DFT results

| crystal | system | theory | remark | magnetic moment at the Mo solute site [μ_B] |
|---|---|---|---|---|
| Mo at the Σ9 (221)[1-10] symmetric tilt grain boundary in fcc Cu | substituting for Cu, 2.61 solute atoms per nm² | DFT (PBEsol) | the functionals differ on the solute's moment | 0.00 |